Calculated properties

formula	symmetry	functional	plasma frequency [eV]	rms Fermi velocity [×10⁵ m/s]	resistivity times mean free path [×10⁻¹⁶ Ω m²]	lowest plasma frequency [eV]	highest plasma frequency [eV]	resistivity times mean free path along best axis [×10⁻¹⁶ Ω m²]
Y3Ir7B2	R-3m	DFT (r2SCAN)	2.30	1.89	19.3	2.25	2.41	17.9